Relaxed structures from a DFT study of HI adsorbed on Si-terminated tetragonal WSi2(112) precovered with 14.5 O per nm²

They can include metastable forms and reference structures, such as a clean host or a free molecule. Learned potentials proposed many of the starting structures, and made any amorphous part.

A slab (HIO18Si60W24), relaxed in rev-vdW-DF2 with the first 48 atoms held:
104
Lattice="12.8777 0 0 -3.2607 9.6582 0 0 0 27.5" pbc="T T F"
Si 3.079 3.092 6
Si 9.518 3.092 6
Si -0.154 6.311 6
Si 6.285 6.311 6
Si 3.051 9.531 6
Si 9.49 9.531 6
Si 5.51 2.3 6.67
Si 11.949 2.3 6.67
Si 2.276 5.519 6.67
Si 8.715 5.519 6.67
Si -0.957 8.739 6.67
Si 5.482 8.739 6.67
W 1.479 1.485 7.322
W 7.918 1.485 7.322
W 4.685 4.705 7.322
W 11.124 4.705 7.322
W 1.451 7.924 7.322
W 7.89 7.924 7.322
Si 3.887 0.671 7.973
Si 10.326 0.671 7.973
Si 0.654 3.89 7.973
Si 7.093 3.89 7.973
Si 3.86 7.109 7.973
Si 10.299 7.109 7.973
Si 3.085 3.098 8.643
Si 9.524 3.098 8.643
Si -0.148 6.317 8.643
Si 6.29 6.317 8.643
Si 3.057 9.537 8.643
Si 9.496 9.537 8.643
W 5.493 2.283 9.294
W 11.932 2.283 9.294
W 2.26 5.503 9.294
W 8.699 5.503 9.294
W -0.973 8.722 9.294
W 5.465 8.722 9.294
Si 1.462 1.468 9.946
Si 7.901 1.468 9.946
Si 4.668 4.688 9.946
Si 11.107 4.688 9.946
Si 1.435 7.907 9.946
Si 7.874 7.907 9.946
Si 3.893 0.676 10.616
Si 10.332 0.676 10.616
Si 0.66 3.896 10.616
Si 7.099 3.896 10.616
Si 3.866 7.115 10.616
Si 10.304 7.115 10.616
W 3.071 3.092 11.23
W 9.526 3.089 11.204
W -0.146 6.31 11.204
W 6.276 6.31 11.229
W 3.06 9.529 11.204
W 9.483 9.529 11.229
Si 5.478 2.323 12.049
Si 2.194 5.425 12.045
Si 8.682 5.541 12.049
Si 5.399 8.642 12.049
Si 11.868 2.201 12.052
Si -0.989 8.761 12.051
Si 1.577 1.499 12.516
Si 8.035 1.528 12.55
Si 4.783 4.718 12.517
Si 11.237 4.749 12.549
Si 7.988 7.938 12.517
Si 1.568 7.969 12.55
W 10.266 0.619 13.225
W 3.983 0.655 13.181
W 0.591 3.845 13.219
W 7.186 3.873 13.183
W 3.797 7.059 13.224
W 10.39 7.092 13.182
O 5.917 0.594 14.515
O 9.12 3.815 14.515
O -0.554 7.039 14.521
O 0.023 2.853 14.884
O 3.219 6.067 14.879
O 6.422 9.291 14.882
Si 6.51 2.173 14.967
Si 3.775 2.336 15.013
Si 9.713 5.395 14.967
Si 6.977 5.558 15.005
Si 0.039 8.62 14.964
Si -2.701 8.78 14.998
Si 11.738 1.727 15.069
Si 9.318 2.223 15.083
Si 2.068 4.925 15.061
Si -0.357 5.441 15.069
Si 5.268 8.156 15.071
Si 2.849 8.659 15.083
O 12.421 0.286 15.507
O 2.776 3.508 15.54
O 5.97 6.726 15.521
O 7.886 1.903 15.861
O 5.161 2.587 15.878
O 11.091 5.119 15.854
O 8.36 5.811 15.874
O 1.414 8.344 15.861
O -1.316 9.058 15.852
O 10.587 2.215 16.162
O 0.913 5.423 16.156
O 4.116 8.644 16.164
H 0.354 6.412 18.11
I -0.639 7.188 19.146

A slab (HIO18Si60W24), relaxed in rev-vdW-DF2 with the first 48 atoms held:
104
Lattice="12.8777 0 0 -3.2607 9.6582 0 0 0 27.5" pbc="T T F"
Si 3.079 3.092 6
Si 9.518 3.092 6
Si -0.154 6.311 6
Si 6.285 6.311 6
Si 3.051 9.531 6
Si 9.49 9.531 6
Si 5.51 2.3 6.67
Si 11.949 2.3 6.67
Si 2.276 5.519 6.67
Si 8.715 5.519 6.67
Si -0.957 8.739 6.67
Si 5.482 8.739 6.67
W 1.479 1.485 7.322
W 7.918 1.485 7.322
W 4.685 4.705 7.322
W 11.124 4.705 7.322
W 1.451 7.924 7.322
W 7.89 7.924 7.322
Si 3.887 0.671 7.973
Si 10.326 0.671 7.973
Si 0.654 3.89 7.973
Si 7.093 3.89 7.973
Si 3.86 7.109 7.973
Si 10.299 7.109 7.973
Si 3.085 3.098 8.643
Si 9.524 3.098 8.643
Si -0.148 6.317 8.643
Si 6.29 6.317 8.643
Si 3.057 9.537 8.643
Si 9.496 9.537 8.643
W 5.493 2.283 9.294
W 11.932 2.283 9.294
W 2.26 5.503 9.294
W 8.699 5.503 9.294
W -0.973 8.722 9.294
W 5.465 8.722 9.294
Si 1.462 1.468 9.946
Si 7.901 1.468 9.946
Si 4.668 4.688 9.946
Si 11.107 4.688 9.946
Si 1.435 7.907 9.946
Si 7.874 7.907 9.946
Si 3.893 0.676 10.616
Si 10.332 0.676 10.616
Si 0.66 3.896 10.616
Si 7.099 3.896 10.616
Si 3.866 7.115 10.616
Si 10.304 7.115 10.616
W 3.072 3.091 11.231
W 9.523 3.094 11.204
W -0.146 6.31 11.204
W 6.276 6.311 11.226
W 3.062 9.525 11.203
W 9.483 9.531 11.229
Si 11.872 2.208 12.046
Si 5.478 2.321 12.049
Si 2.195 5.428 12.042
Si -0.99 8.761 12.047
Si 8.668 5.545 12.068
Si 5.408 8.642 12.059
Si 1.579 1.498 12.514
Si 8.032 1.536 12.543
Si 4.789 4.715 12.523
Si 11.237 4.752 12.55
Si 7.984 7.943 12.523
Si 1.573 7.958 12.549
W 3.985 0.645 13.178
W 10.27 0.639 13.213
W 0.593 3.848 13.215
W 7.176 3.866 13.201
W 3.811 7.053 13.22
W 10.391 7.095 13.181
O 5.926 0.561 14.49
O 9.11 3.821 14.532
O -0.546 7.032 14.514
Si 6.515 2.131 14.944
O 0.036 2.852 14.882
O 3.244 6.056 14.882
O 6.413 9.379 14.906
Si 3.77 2.314 14.998
Si 9.714 5.402 14.969
Si 5.284 8.21 15.033
Si 0.043 8.607 14.962
Si -2.692 8.783 14.997
Si 11.748 1.725 15.06
Si 9.325 2.222 15.077
Si 2.085 4.914 15.055
Si -0.344 5.436 15.073
Si 2.849 8.629 15.074
Si 6.943 5.476 15.169
O 6.04 6.814 15.423
O 12.444 0.294 15.522
O 2.819 3.51 15.557
O 7.889 1.886 15.852
O 5.16 2.493 15.896
O 11.099 5.128 15.855
O 8.394 5.823 15.906
O 1.417 8.336 15.864
O -1.307 9.029 15.872
O 0.931 5.415 16.148
O 4.124 8.638 16.149
O 10.596 2.215 16.156
I 5.878 4.534 17.801
H 6.48 5.864 18.548

A slab (HIO18Si60W24), relaxed in rev-vdW-DF2 with the first 48 atoms held:
104
Lattice="12.8777 0 0 -3.2607 9.6582 0 0 0 27.5" pbc="T T F"
Si 3.079 3.092 6
Si 9.518 3.092 6
Si -0.154 6.311 6
Si 6.285 6.311 6
Si 3.051 9.531 6
Si 9.49 9.531 6
Si 5.51 2.3 6.67
Si 11.949 2.3 6.67
Si 2.276 5.519 6.67
Si 8.715 5.519 6.67
Si -0.957 8.739 6.67
Si 5.482 8.739 6.67
W 1.479 1.485 7.322
W 7.918 1.485 7.322
W 4.685 4.705 7.322
W 11.124 4.705 7.322
W 1.451 7.924 7.322
W 7.89 7.924 7.322
Si 3.887 0.671 7.973
Si 10.326 0.671 7.973
Si 0.654 3.89 7.973
Si 7.093 3.89 7.973
Si 3.86 7.109 7.973
Si 10.299 7.109 7.973
Si 3.085 3.098 8.643
Si 9.524 3.098 8.643
Si -0.148 6.317 8.643
Si 6.29 6.317 8.643
Si 3.057 9.537 8.643
Si 9.496 9.537 8.643
W 5.493 2.283 9.294
W 11.932 2.283 9.294
W 2.26 5.503 9.294
W 8.699 5.503 9.294
W -0.973 8.722 9.294
W 5.465 8.722 9.294
Si 1.462 1.468 9.946
Si 7.901 1.468 9.946
Si 4.668 4.688 9.946
Si 11.107 4.688 9.946
Si 1.435 7.907 9.946
Si 7.874 7.907 9.946
Si 3.893 0.676 10.616
Si 10.332 0.676 10.616
Si 0.66 3.896 10.616
Si 7.099 3.896 10.616
Si 3.866 7.115 10.616
Si 10.304 7.115 10.616
W 3.071 3.091 11.231
W 9.524 3.093 11.205
W -0.146 6.31 11.203
W 6.277 6.31 11.227
W 3.062 9.525 11.203
W 9.483 9.531 11.229
Si 11.87 2.205 12.048
Si 5.479 2.321 12.05
Si 2.194 5.429 12.041
Si -0.988 8.762 12.045
Si 8.671 5.544 12.065
Si 5.405 8.641 12.057
Si 1.578 1.498 12.514
Si 8.031 1.535 12.549
Si 4.789 4.715 12.522
Si 11.237 4.751 12.548
Si 7.987 7.942 12.52
Si 1.574 7.96 12.55
W 3.983 0.646 13.177
W 10.267 0.634 13.216
W 0.591 3.847 13.216
W 7.178 3.868 13.201
W 3.809 7.051 13.224
W 10.394 7.096 13.177
O 5.926 0.571 14.494
O 9.109 3.824 14.537
O -0.544 7.034 14.512
O 0.029 2.852 14.879
O 3.233 6.052 14.879
O 6.426 9.341 14.9
Si 6.508 2.146 14.961
Si 3.766 2.32 14.996
Si 9.72 5.405 14.958
Si 5.279 8.195 15.049
Si 0.044 8.61 14.962
Si -2.69 8.783 14.998
Si 11.744 1.721 15.061
Si 9.321 2.223 15.078
Si 2.076 4.912 15.056
Si -0.345 5.439 15.074
Si 6.954 5.493 15.134
Si 2.85 8.641 15.075
O 5.99 6.77 15.444
O 12.447 0.294 15.525
O 2.803 3.506 15.562
O 7.888 1.888 15.857
O 5.148 2.515 15.884
O 11.096 5.131 15.855
O 8.396 5.85 15.883
O 1.418 8.339 15.863
O -1.307 9.028 15.873
O 10.593 2.213 16.157
O 0.926 5.415 16.151
O 4.121 8.644 16.154
H 4.846 4.077 18.065
I 6.353 4.693 18.131

A slab (HIO18Si60W24), relaxed in rev-vdW-DF2 with the first 48 atoms held:
104
Lattice="12.8777 0 0 -3.2607 9.6582 0 0 0 27.5" pbc="T T F"
Si 3.079 3.092 6
Si 9.518 3.092 6
Si -0.154 6.311 6
Si 6.285 6.311 6
Si 3.051 9.531 6
Si 9.49 9.531 6
Si 5.51 2.3 6.67
Si 11.949 2.3 6.67
Si 2.276 5.519 6.67
Si 8.715 5.519 6.67
Si -0.957 8.739 6.67
Si 5.482 8.739 6.67
W 1.479 1.485 7.322
W 7.918 1.485 7.322
W 4.685 4.705 7.322
W 11.124 4.705 7.322
W 1.451 7.924 7.322
W 7.89 7.924 7.322
Si 3.887 0.671 7.973
Si 10.326 0.671 7.973
Si 0.654 3.89 7.973
Si 7.093 3.89 7.973
Si 3.86 7.109 7.973
Si 10.299 7.109 7.973
Si 3.085 3.098 8.643
Si 9.524 3.098 8.643
Si -0.148 6.317 8.643
Si 6.29 6.317 8.643
Si 3.057 9.537 8.643
Si 9.496 9.537 8.643
W 5.493 2.283 9.294
W 11.932 2.283 9.294
W 2.26 5.503 9.294
W 8.699 5.503 9.294
W -0.973 8.722 9.294
W 5.465 8.722 9.294
Si 1.462 1.468 9.946
Si 7.901 1.468 9.946
Si 4.668 4.688 9.946
Si 11.107 4.688 9.946
Si 1.435 7.907 9.946
Si 7.874 7.907 9.946
Si 3.893 0.676 10.616
Si 10.332 0.676 10.616
Si 0.66 3.896 10.616
Si 7.099 3.896 10.616
Si 3.866 7.115 10.616
Si 10.304 7.115 10.616
W 3.071 3.092 11.231
W 9.524 3.093 11.205
W -0.146 6.31 11.203
W 6.277 6.31 11.226
W 3.062 9.525 11.203
W 9.483 9.531 11.229
Si 11.87 2.206 12.048
Si 5.479 2.321 12.05
Si 2.194 5.429 12.042
Si -0.988 8.762 12.045
Si 8.671 5.544 12.065
Si 5.405 8.641 12.058
Si 1.577 1.498 12.514
Si 8.032 1.534 12.549
Si 4.789 4.715 12.522
Si 11.237 4.751 12.548
Si 7.986 7.942 12.52
Si 1.574 7.959 12.55
W 3.983 0.646 13.177
W 10.268 0.634 13.216
W 0.591 3.847 13.216
W 7.178 3.868 13.2
W 3.811 7.051 13.224
W 10.394 7.096 13.177
O 5.925 0.572 14.494
O 9.108 3.823 14.537
O -0.546 7.033 14.512
O 0.029 2.852 14.88
O 3.232 6.055 14.881
O 6.425 9.344 14.902
Si 6.508 2.147 14.962
Si 3.765 2.321 14.995
Si 9.718 5.405 14.958
Si 5.278 8.2 15.047
Si 0.043 8.61 14.961
Si -2.692 8.783 14.997
Si 11.744 1.722 15.062
Si 9.321 2.223 15.079
Si 2.075 4.915 15.056
Si -0.347 5.438 15.075
Si 6.953 5.494 15.128
Si 2.849 8.641 15.075
O 5.986 6.77 15.434
O 12.446 0.294 15.525
O 2.802 3.508 15.559
O 7.888 1.888 15.857
O 5.147 2.517 15.882
O 11.094 5.131 15.856
O 8.392 5.851 15.88
O 1.417 8.339 15.863
O -1.307 9.029 15.872
O 10.592 2.214 16.157
O 0.924 5.416 16.152
O 4.12 8.645 16.154
H 4.808 4.13 18.06
I 6.328 4.71 18.133

A slab (HIO18Si60W24), relaxed in rev-vdW-DF2 with the first 48 atoms held:
104
Lattice="12.8777 0 0 -3.2607 9.6582 0 0 0 27.5" pbc="T T F"
Si 3.079 3.092 6
Si 9.518 3.092 6
Si -0.154 6.311 6
Si 6.285 6.311 6
Si 3.051 9.531 6
Si 9.49 9.531 6
Si 5.51 2.3 6.67
Si 11.949 2.3 6.67
Si 2.276 5.519 6.67
Si 8.715 5.519 6.67
Si -0.957 8.739 6.67
Si 5.482 8.739 6.67
W 1.479 1.485 7.322
W 7.918 1.485 7.322
W 4.685 4.705 7.322
W 11.124 4.705 7.322
W 1.451 7.924 7.322
W 7.89 7.924 7.322
Si 3.887 0.671 7.973
Si 10.326 0.671 7.973
Si 0.654 3.89 7.973
Si 7.093 3.89 7.973
Si 3.86 7.109 7.973
Si 10.299 7.109 7.973
Si 3.085 3.098 8.643
Si 9.524 3.098 8.643
Si -0.148 6.317 8.643
Si 6.29 6.317 8.643
Si 3.057 9.537 8.643
Si 9.496 9.537 8.643
W 5.493 2.283 9.294
W 11.932 2.283 9.294
W 2.26 5.503 9.294
W 8.699 5.503 9.294
W -0.973 8.722 9.294
W 5.465 8.722 9.294
Si 1.462 1.468 9.946
Si 7.901 1.468 9.946
Si 4.668 4.688 9.946
Si 11.107 4.688 9.946
Si 1.435 7.907 9.946
Si 7.874 7.907 9.946
Si 3.893 0.676 10.616
Si 10.332 0.676 10.616
Si 0.66 3.896 10.616
Si 7.099 3.896 10.616
Si 3.866 7.115 10.616
Si 10.304 7.115 10.616
W 3.072 3.092 11.229
W 9.529 3.085 11.203
W -0.149 6.314 11.204
W 6.277 6.31 11.231
W 3.06 9.53 11.204
W 9.482 9.53 11.225
Si 5.476 2.322 12.047
Si 2.2 5.428 12.046
Si 8.683 5.54 12.049
Si 5.4 8.648 12.043
Si 11.875 2.203 12.06
Si -1.004 8.764 12.068
Si 1.573 1.505 12.523
Si 8.04 1.518 12.549
Si 4.783 4.717 12.514
Si 11.238 4.755 12.543
Si 7.995 7.935 12.524
Si 1.565 7.971 12.55
W 10.279 0.614 13.221
W 3.979 0.656 13.181
W 0.599 3.859 13.212
W 7.19 3.864 13.177
W 3.799 7.067 13.216
W 10.382 7.085 13.201
O 5.92 0.592 14.514
O 9.131 3.78 14.49
O -0.564 7.04 14.533
O 0.002 2.942 14.908
Si 9.719 5.351 14.944
O 3.24 6.072 14.882
O 6.447 9.277 14.884
Si 11.75 1.776 15.033
Si 6.509 2.168 14.961
Si 3.774 2.344 14.998
Si 6.974 5.533 14.996
Si 0.04 8.622 14.969
Si 9.315 2.19 15.074
Si 2.074 4.944 15.06
Si -0.348 5.441 15.077
Si 5.288 8.135 15.056
Si 2.86 8.655 15.075
Si -2.731 8.697 15.164
O 12.501 0.374 15.415
O 2.773 3.514 15.524
O 6.021 6.728 15.556
O 7.883 1.896 15.864
O 5.159 2.591 15.871
O 11.093 5.104 15.852
O 8.363 5.713 15.894
O 1.424 8.347 15.855
O -1.281 9.046 15.903
O 4.134 8.632 16.15
O 10.589 2.2 16.15
O 0.922 5.434 16.156
I 9.084 7.756 17.803
H 9.694 9.081 18.551
